According to r²SCAN with hybrid band edges, Zn0.8Si0.2O1.2 on GaN (remark: a learned potential made the glass) has a hole barrier of 0.822 eV.
At the r²SCAN+rVV10 level, Si(100) with a NaBr(100) overlayer shows a work of separation of 0.368 J/m², a shortest distance across of 2.49 Å and an interface dipole of -1.32 eV.
According to r²SCAN+rVV10, LiTa3O8(110) with a Mo(110) overlayer (remark: this method failed a lab check: work of separation) has a work of separation of 1.85 J/m².
At the r²SCAN+rVV10 level, Ba2ZnSb2(010) with an AlSb(110) overlayer shows a work of separation of 0.477 J/m², a shortest distance across of 2.85 Å and an interface dipole of 1.46 eV.
At the DFT-HSE06 level, PbBiVO5 (P-1) shows a computed band gap of 4.00 eV.
According to r²SCAN+rVV10 with HSE06 band edges, ScAlN2(110) [wurtzite (10-10)]/AlF3(10-14) has a valence offset (film less substrate) of 3.78 eV and a conduction offset (film less substrate) of -2.76 eV.
According to r²SCAN+rVV10, trigonal Si3N4(10-10) with a Be(0001) overlayer (remark: this method failed a lab check: work of separation) has a work of separation of 2.01 J/m².
At the r²SCAN+rVV10 level, Y2BiO2(001) with a CoSi(100) overlayer shows a work of separation of 2.72 J/m², a shortest distance across of 2.63 Å and a contact potential of 0.506 eV.
At the r²SCAN+rVV10 level, PdHg(110) with a hexagonal Co(0001) overlayer shows a work of separation of 2.80 J/m², a shortest distance across of 2.56 Å and a contact potential of 0.458 eV.
At the r²SCAN+rVV10 level, OsSi(100) with a TiN(100) overlayer shows a shortest distance across of 2.04 Å and an interface dipole of -2.07 eV.
According to HSE06 + spin-orbit coupling, the SiGe (Ge content 46.875%)/SiGe (Ge content 18.75%) heterojunction, pseudomorphic on Si(001) has an electron barrier from the first layer into the second of -0.110 eV, a hole barrier from the first layer into the second of 0.291 eV, a computed first layer's gap of 0.799 eV and a computed second layer's gap of 0.980 eV.
At the HSE06 with r²SCAN's spin-orbit shift level, BN on Mo0.25W0.75S2 shows a computed lower sheet's gap of 2.05 eV and a computed upper sheet's gap of 5.65 eV.
At the DFT-r2SCAN level, Sc3MnC4 (Immm) shows a density of 4.33 g/cm³, an energy above competing phases of -32 meV/atom, a cohesive energy of 6.27 eV/atom and a states at Fermi level of 0.25 per eV per atom.
At the DFT-r2SCAN level, the Al2O3/Mg3Hf interface (remark: a learned potential made the glass; this method failed a lab check: effective work function on HfO₂) shows an effective work function of 3.41 eV.
At the r²SCAN+rVV10 level, C2 Ni5Ge3(001) on Pmc21 InGaN2(010) [wurtzite (10-10)] shows a shortest distance across of 1.85 Å and an interface dipole of 0.446 eV.
According to DFT-r2SCAN, HfZr5C5 (C2/m) has a volume of 14.2 Å³ per atom.